First-principles data

evGW0@r2SCAN run on Rb2InBiCl6 (Fm-3m) finished: calculated minimum direct band gap = 2.526 eV, optical transition energy (median) = 6.560 eV
hybrid DFT (HSE06) run on SnHgF6 (R-3) finished: calculated minimum direct band gap = 4.460 eV